WMo4C5 (P-6m2) / DFT-r2SCAN / intrinsic resistivity at 300 K 9.5 μΩ cm
AlGaBeSe4 (I-4, #82), +1.6% equibiaxial strain in (001) / r2SCAN+D3(BJ) / mean atomic volume 22.4 A^3/atom
Mg2SiGeSe6 (R3) / DFT-r2SCAN / mean atomic volume 21.9 A^3/atom
Zn2AgV (P4/mmm, #123), fixed VAgAl2 cell / HISS+SOC / DOS near E_F (about ±0.2 eV) 0.271 states/eV per atom / ⟨v_F⟩ 6.095 10⁵ m/s
ordered Mg0.75Zn0.25Se (P4/mmm, #123) / DFT-PBEsol / mean atomic volume 19.7 A^3/atom
C15 NbCr2 (Fd-3m), +1.6% uniaxial strain along [001], other dimensions held / HISS+SOC / computed band-gap energy 0.00 eV
ordered Ba0.5Sr0.5As (P-6m2, #187), fixed BaCaAs2 cell / OFR2 (remark: doubtful: the gap is so narrow that the bands may be crossed or inverted) / computed lowest direct bandgap 0.664 eV
chalcopyrite SnCdAs2 / PET-OMat-S (machine-learned potential) (remark: without LO-TO splitting) / ω_max(Γ) 211 cm⁻¹
HfAgSb (P4/nmm, #129) / PET-OMat-S (machine-learned potential) (remark: doubtful: it relaxed to a cell whose proportions differ from the given one's by over 8%) / lowest zone-center optical phonon frequency (negative if imaginary) 60.82 cm⁻¹
AlZnMg4 (I422, #97) / DFT-r2SCAN (remark: doubtful: the k-mesh, or the interpolation on it, may be too coarse) / a-axis length 6.863 Å / c-axis lattice parameter 5.156 Å
InKO2 (R-3m, #166) / optB88-vdW (remark: without LO-TO splitting) / ω_max(Γ) 474 cm⁻¹
IrKS2 (R3m, #160) / DFT-r2SCAN / electron band mass 0.44 m_0
VTaNbIr (F-43m) / optB88-vdW / DOS near E_F (about ±0.2 eV) 0.604 states/eV per atom
Gd2Co5IrPt4 (Immm) / MACE-MPA-0 (machine-learned potential) / bulk elastic modulus 169 GPa
NiPdLaP2 (I-4m2, #119) / DFT-HSE06 / mean atomic volume 16.3 A^3/atom
ZnBaBO3F (P-6, #174), +2% equibiaxial strain in (11-20) / PET-MAD-S 1.6 (machine-learned potential) / strain energy per atom 4.350 meV/atom / average in-plane normal stress (+ tensile, − compressive) 2.551 GPa
Cd2BeS2Se (Imm2, #44) / DFT-PBEsol / electron band mass 0.16 m_0
Hf2S (P63/mmc), +0.75% biaxial strain in the (0001) plane / DFT-r2SCAN / lowest zone-center optical phonon frequency (negative if imaginary) 79.60 cm⁻¹
Se (C2/m, #12), pressurized to 3 GPa / rVV10 / a-axis length 6.953 Å / cell parameter along the b axis 3.776 Å / c-axis lattice parameter 4.450 Å / theoretical density 5.175 g/cm^3 / average nearest-neighbor distance 2.399 Å / shortest Se–neighbor distance in the first coordination shell 2.399 Å [measured: Se (hexagonal, P3121) at ambient pressure: density 4.8 g/cm³ (300 K)]
In4AgAu (P4/mmm, #123) / DFT-r2SCAN / DOS near E_F (about ±0.4 eV) 0.322 states/eV per atom / maximum zone-centre vibrational frequency of the computational cell 153.4 cm⁻¹
Ga2BSb3 (P3m1, #156) / revTPSS (remark: doubtful: it includes the strain energy of another functional's geometry) / formation energy per atom 0.21 eV atom⁻¹
CuZr2Ge (P4/mmm, #123) / DFT-r2SCAN / lowest zone-center optical phonon frequency (negative if imaginary) 65.89 cm⁻¹
AgCu5 (P2/m, #10) / DFT-HSE06 / computed band-gap energy 0.00 eV
GaAl4As5 (Cm) / AM05 (remark: doubtful) / electron band mass 0.33 m_0
LaYTl2TeS3 (Pm) / DFT-r2SCAN / theoretical density 5.862 g/cm^3 / average nearest-neighbor distance 2.909 Å / a-axis length 7.345 Å / cell parameter along the b axis 4.223 Å / c-axis lattice parameter 8.170 Å / lattice parameter β (conventional cell) 105.9 deg
NiC2N2S2 (P-1, #2) / MS1 (remark: doubtful: it includes the strain energy of another functional's geometry) / formation energy per atom 0.14 eV atom⁻¹ [measured: NiC2N2S2 (C2/m): formation enthalpy 0.141 eV/atom (298 K)]
Ga2AlBSb4 (I-42m) / DFT-PBEsol (remark: doubtful) / average high-frequency dielectric constant 15.75 / direction-averaged lattice contribution to the thermal conductivity at room temperature 27.17 W/mK / lattice thermal conductivity perpendicular to the c axis at room temperature 28.42 W/mK / lattice thermal conductivity parallel to c (300 K) 24.66 W/mK / direction-averaged lattice contribution to the thermal conductivity at room temperature with every element isotopically pure 27.70 W/mK / directionally averaged long-wavelength refractive index 3.968
CsRhTe2 (R-3m) / TM / electron band mass 0.21 m_0
BeCu2SnTe4 (I-4), -1.6% uniaxial strain along [100] / DFT-PBEsol / lowest zone-center optical phonon frequency (negative if imaginary) 55.14 cm⁻¹
ordered Cd0.5Mg0.5Se0.25Te0.75 (P3m1, #156), +3% shear deformation between [1-100] and [11-20] / HISS+SOC / computed band-gap energy 2.04 eV
CaLiCO3F (P-6m2, #187) / r2SCANh / computed band-gap energy 5.38 eV
Sc2GeSe (P6_3/mmc, #194), fixed Sc2GeTe cell / r2SCAN+SOC / DOS near E_F (about ±0.2 eV) 0.131 states/eV per atom